Calculated properties

Al(CH$_{2}$CHCH$_{2}$)(ads) → Al(ads) + CH$_{2}$CHCH$_{2}$(ads) on Ni$_{2}$Al$_{3}$(10-11), Al termination by harmonic transition-state theory on RPBE//rev-vdW-DF2 -> lg(k$_{fwd}$/s⁻¹) at 200 °C 4.6, lg(k$_{fwd}$/s⁻¹) at 300 °C 6.0, lg(k$_{fwd}$/s⁻¹) at 400 °C 6.9, log10 k$_{b}$ (s⁻¹ per site, unit coverages) at 300 °C 0.7
SiC (P6$_{3}$mc), scandium replacing silicon at the carbon-core 30° Shockley partial basal dislocation, 4H polytype, Burgers vector 1/3⟨1-100⟩, line along ⟨11-20⟩, glide plane (0001), core structure: glide set, with its core atoms paired along the line, one defect per 12.3 Å of line by r2SCAN meta-GGA (remark: not checked against measurements) -> Fermi level above the bulk VBM at which the defect at the core changes between charge states 0 and -1 0.81 eV, bulk defect level (0/-1) above E$_{v}$ 0.23 eV
reactant complex of the gas-phase reaction MoCp2 + Si(OOH)(OSiH3)3 → MoH(OOSi(OSiH3)3)Cp2, triplet; second reactant: a molecular model of a hydroperoxide; surface modeled: silica by PBE0-D3(BJ)//ωB97X-D3(BJ) (remark: not checked against measurements) -> enthalpy relative to the separated reactants at 298 K -47.8 kJ mol⁻¹
gas-phase reaction IrF2 → IrF + F by a collision-limit estimate on CCSD(T)//PBE0-D3(BJ) (remark: not checked against measurements; spin-orbit coupling is treated only roughly; the program warned about an electronic state) -> maximum possible log10 k∞ at 200 °C, k∞ in s⁻¹ -36.9, maximum possible log10 k∞ at 300 °C, k∞ in s⁻¹ -27.6, maximum possible log10 k∞ at 400 °C, k∞ in s⁻¹ -21.0